Formula  Case  Functional  Remark  Core-level Hf 4f7/2 binding energy (from the vacuum level of the adsorbate-free surface, calibrated to one measured line) [eV]
a-HfO2 (6.7 OH/nm²)  Hf atom (bonded to 4 N, and to O of the surface) of intact adsorbed Hf(NMe2)4, adsorbed at an areal density of 0.84/nm²  PBEsol ΔSCF on r2SCAN+rVV10 geometries  its lab check passed, but had no case like this; one small patch, and a learned potential made the glass; its calibration, in a metal, may not carry over; at best metastable, as a reacted form is lower; a bond of the surface opens; less sure for a transition metal in a compound  19.75